Q: What does r2SCAN meta-GGA give for AlSiCN (P3m1)?
A: The D_calc is 3.24 g/cm³, the formation energy with respect to competing phases is 38 meV per atom and the cohesive energy Ec is 6.09 eV/atom.

Task: estimate the r2SCAN+rVV10 result for silicon dicarbodiimide (Pn-3m).
Answer: D_calc 1.23 g/cm³, formation energy with respect to competing phases 259 meV per atom and cohesive energy Ec 5.84 eV/atom

Q: What does r2SCAN+U give for NiAs2O4 (P42/mbc)?
A: The D_calc is 4.70 g/cm³ and the formation energy with respect to competing phases is -39 meV per atom.

Q: What does r2SCAN meta-GGA give for Hf3C2 (Fddd)?
A: The D_calc is 12.46 g/cm³, the formation energy with respect to competing phases is -13 meV per atom, the cohesive energy Ec is 7.84 eV/atom and the Fermi-level density of states is 0.27 per eV per atom.

Task: estimate the r2SCAN+rVV10 result for orthorhombic barium titanium oxide.
Answer: D_calc 6.04 g/cm³, formation energy with respect to competing phases -48 meV per atom and cohesive energy Ec 6.63 eV/atom
Experiment gives BaTiO3 (phase not stated) a density of 5.9 g/cm³ (described as isotropic).

Task: estimate the r2SCAN+rVV10 result for Sc7SbSe5 (Cmcm).
Answer: D_calc 5.04 g/cm³, formation energy with respect to competing phases 39 meV per atom, cohesive energy Ec 5.13 eV/atom and Fermi-level density of states 0.59 per eV per atom

Q: What does r2SCAN+rVV10 give for silver(I) sulfide (Cmcm)?
A: The D_calc is 7.07 g/cm³, the formation energy with respect to competing phases is -46 meV per atom and the cohesive energy Ec is 3.23 eV/atom.
When Ag2S (P21/c) is measured, the cohesive energy is 3.03 eV per atom (heats of formation). When Ag2S (acanthite, P21/c) is measured, the density is 7.22 g/cm³.

Task: estimate the r2SCAN meta-GGA result for Sc2TiN3 (Immm).
Answer: D_calc 4.68 g/cm³, formation energy with respect to competing phases 12 meV per atom, cohesive energy Ec 6.61 eV/atom and Fermi-level density of states 0.24 per eV per atom

Q: What does r2SCAN meta-GGA give for SnO(SO4) (C2/c)?
A: The D_calc is 4.15 g/cm³, the formation energy with respect to competing phases is 24 meV per atom and the cohesive energy Ec is 4.43 eV/atom.

Task: estimate the r2SCAN+D4 result for ZrSe3 (P21/m).
Answer: D_calc 5.59 g/cm³

Q: What does r2SCAN meta-GGA give for iridarsenite (IrAs2) (P21/c)?
A: The D_calc is 10.73 g/cm³, the formation energy with respect to competing phases is -115 meV per atom and the cohesive energy Ec is 4.84 eV/atom.
Experimentally, it has a density of 10.92 g/cm³ (arsenopyrite, 298 K).

Task: estimate the r2SCAN+rVV10 result for Ca4IrO6 (R-3c).
Answer: D_calc 5.38 g/cm³, formation energy with respect to competing phases 28 meV per atom and cohesive energy Ec 5.70 eV/atom

Task: estimate the r2SCAN+rVV10 result for Sb2TeS2 (Pnma).
Answer: D_calc 5.23 g/cm³, formation energy with respect to competing phases 34 meV per atom and cohesive energy Ec 3.07 eV/atom

Task: estimate the r2SCAN meta-GGA result for Ba3As2O6 (R-3m) (treated as non-magnetic).
Answer: D_calc 5.45 g/cm³ and cohesive energy Ec 5.06 eV/atom

Q: What does r2SCAN+rVV10 give for RbCu2TaTe4 (Ama2)?
A: The D_calc is 6.08 g/cm³, the formation energy with respect to competing phases is -5 meV per atom and the cohesive energy Ec is 3.96 eV/atom.

Q: What does r2SCAN meta-GGA give for LaTaSi (P4/nmm)?
A: The D_calc is 8.28 g/cm³, the formation energy with respect to competing phases is 40 meV per atom, the cohesive energy Ec is 6.09 eV/atom and the Fermi-level density of states is 0.47 per eV per atom.

Task: estimate the r2SCAN meta-GGA result for DyCoSi (Pnma).
Answer: D_calc 8.33 g/cm³, formation energy with respect to competing phases 44 meV per atom and Fermi-level density of states 0.67 per eV per atom

Q: What does r2SCAN+rVV10 give for RbInTe2 (I4/mcm)?
A: The D_calc is 5.27 g/cm³, the formation energy with respect to competing phases is -83 meV per atom and the cohesive energy Ec is 3.02 eV/atom.

Q: What does r2SCAN meta-GGA give for Zn2Mo3O8 (P63mc)?
A: The D_calc is 6.36 g/cm³, the formation energy with respect to competing phases is -31 meV per atom and the cohesive energy Ec is 5.27 eV/atom.

Task: estimate the r2SCAN meta-GGA result for SrFe2O6 (P-31m).
Answer: D_calc 4.44 g/cm³, formation energy with respect to competing phases -36 meV per atom and cohesive energy Ec 4.91 eV/atom

Q: What does r2SCAN+rVV10 give for Cs2(SH)I (P21/m)?
A: The D_calc is 4.13 g/cm³, the formation energy with respect to competing phases is 17 meV per atom and the cohesive energy Ec is 2.97 eV/atom.

Task: estimate the r2SCAN meta-GGA result for Sc6Rh5 (I4/mmm).
Answer: D_calc 6.87 g/cm³, formation energy with respect to competing phases 18 meV per atom, cohesive energy Ec 5.63 eV/atom and Fermi-level density of states 0.30 per eV per atom

Task: estimate the r2SCAN+rVV10 result for BeAu2SiSe4 (I-4).
Answer: D_calc 7.14 g/cm³, formation energy with respect to competing phases 154 meV per atom and cohesive energy Ec 3.68 eV/atom

Q: What does r2SCAN meta-GGA give for CaZr3O (Cmcm)?
A: The D_calc is 5.26 g/cm³, the formation energy with respect to competing phases is 331 meV per atom, the cohesive energy Ec is 5.36 eV/atom and the Fermi-level density of states is 0.57 per eV per atom.